Calculated properties

## amorphous SiO2 with 4.1×10¹⁴ OH/cm², reaction Ru(PhEt)(Et-chd) → Ru(PhEt)* + Et-chd (Ru(PhEt)(Et-chd) = (1-ethyl-1,4-cyclohexadiene)(ethylbenzene)ruthenium) at a full inhibitor layer of bis(dimethylamino)dimethylsilane (bound by SiMe2(NMe2)2 + H* → SiC4H12N* + C2H7N; 2.1 per nm²), 1.45 nm² supercell, gas pressure 10 Pa
transition-state theory on optB88-vdW//r2SCAN+rVV10 results
remark: not checked against measurements; from a constrained structure, not a true saddle; one patch of a glass that a learned potential made; the slab has a lower form; the true top may be higher; with estimated vibrations
Arrhenius activation energy of the reaction from the adsorbed state at 250 °C: 2.91 eV
log10(k/s⁻¹) from the adsorbed state at 250 °C: -15.0
log10 of the reaction probability at 250 °C: -23.5

## amorphous Si3N4 with 4.3×10¹⁴ cm⁻² NH2 and 4.3×10¹⁴ cm⁻² NH, reaction [C5HF6O2]* + Mo(CO)6 → [C5HF6O2]Mo(CO)5* + CO at a full inhibitor layer of hexafluoroacetylacetone (enol) (bound by Hhfac + NH2* → C5HO2F6* + NH3; 1.7 per nm²), less one molecule per cell,, 1.16 nm² supercell, gas pressure 10 Pa
transition-state theory on rev-vdW-DF2//r2SCAN+rVV10 results
remark: not checked against measurements; its edge-sharing tetrahedra may be unusually reactive; one patch of a glass that a learned potential made; the slab has a lower form; with estimated vibrations
Arrhenius activation energy of the reaction from the adsorbed state at 250 °C: 1.50 eV
log10(k/s⁻¹) from the adsorbed state at 250 °C: -1.4
log10 of the reverse rate constant in s⁻¹ at 250 °C: 8.2
log10 of the reaction probability at 250 °C: -13.5

## clean (0001) facet of Ru, reaction Ru(tmm)(CO)3 → Ru(tmm)(CO)2* + CO* (Ru(tmm)(CO)3 = tricarbonyl(trimethylenemethane)ruthenium) at a full inhibitor layer of ethanethiol (bound by EtSH → C2H5S* + ½ H2; 6.3 per nm²), less one molecule per cell,, 1.57 nm² supercell, gas pressure 10 Pa
transition-state theory on r2SCAN+rVV10 results
remark: not checked against measurements; from a constrained structure, not a true saddle; the inhibitors move aside, over an unknown barrier; the top may be a constrained point on the way into the layer; with estimated vibrations
Arrhenius activation energy of the reaction from the adsorbed state at 250 °C: 1.72 eV
log10(A / s⁻¹) for the reaction from the adsorbed state at 250 °C: 12.8
log10(k/s⁻¹) from the adsorbed state at 250 °C: -3.7
log10 of the forward rate per site in s⁻¹ at 250 °C, ignoring the reverse reaction: -13.2

## clean (111) facet of Cu, reaction C2H5S* + H2 → EtSH + H* at a full inhibitor layer of ethanethiol (bound by EtSH → C2H5S* + ½ H2; 6.1 per nm²), 1.48 nm² supercell, gas pressure 10 Pa
transition-state theory on rev-vdW-DF2//r2SCAN+rVV10 results
remark: r2SCAN+rVV10 missed its lab check on layers' densities and losses; a higher saddle may lie on the way
Arrhenius activation energy of the reaction from the adsorbed state at 250 °C: 0.93 eV
log10(k/s⁻¹) from the adsorbed state at 250 °C: -0.1
log10 of the reverse rate constant in s⁻¹ at 250 °C: 9.1
log10 of the reaction probability at 250 °C: -11.6

## amorphous HfO2 with 6.7×10¹⁴ OH/cm², reaction [C5H7O2]* + Hf(MeCp)2Me(OMe) → Me* + [C5H7O2]Hf(MeCp)2(OMe)* (Hf(MeCp)2Me(OMe) = methoxo(methyl)bis(methylcyclopentadienyl)hafnium) at a full inhibitor layer of acetylacetone (enol) (bound by Hacac + OH* → C5H7O2* + H2O; 3.3 per nm²), 1.19 nm² supercell, gas pressure 10 Pa
transition-state theory on HSE06-D3(BJ)//r2SCAN+rVV10 results
remark: not checked against measurements; an unconfirmed saddle; one patch of a glass that a learned potential made; with estimated vibrations
Arrhenius activation energy of the reaction from the adsorbed state at 250 °C: 2.17 eV
log10(k/s⁻¹) from the adsorbed state at 250 °C: -10.1
log10 of the forward rate per site in s⁻¹ at 250 °C, ignoring the reverse reaction: -18.0

## clean (110) facet of W, reaction MoCp2H2 → MoH(C5H5)2* + H* (MoCp2H2 = bis(cyclopentadienyl)dihydridomolybdenum) at a full inhibitor layer of bis(dimethylamino)dimethylsilane (bound by SiMe2(NMe2)2 → SiC4H12N* + C2H6N*; 1.3 per nm²), less one molecule per cell,, 1.48 nm² supercell, gas pressure 10 Pa
transition-state theory on optB88-vdW//r2SCAN+rVV10 results
remark: not checked against measurements; with estimated vibrations
Arrhenius activation energy of the reaction from the adsorbed state at 250 °C: 0.46 eV
log10(k/s⁻¹) from the adsorbed state at 250 °C: 8.7
log10 of the reverse rate constant in s⁻¹ at 250 °C: 10.3
log10 of the reaction probability at 250 °C: 0.0

## bare TiN(100) surface, reaction MoO2Cl2 → MoO2Cl* + Cl* at a full inhibitor layer of bis(dimethylamino)dimethylsilane (bound by SiMe2(NMe2)2 → SiC4H12N* + C2H6N*; 1.1 per nm²), less one molecule per cell,, 1.78 nm² supercell, gas pressure 10 Pa
transition-state theory on optB88-vdW//r2SCAN+rVV10 results
remark: not checked against measurements; its electronic state is in doubt; with estimated vibrations
Arrhenius activation energy of the reaction from the adsorbed state at 400 °C: 0.86 eV
log10(k/s⁻¹) from the adsorbed state at 400 °C: 6.8
log10 of the reverse rate constant in s⁻¹ at 400 °C: 10.4
log10 of the forward rate per site in s⁻¹ at 400 °C, ignoring the reverse reaction: 4.2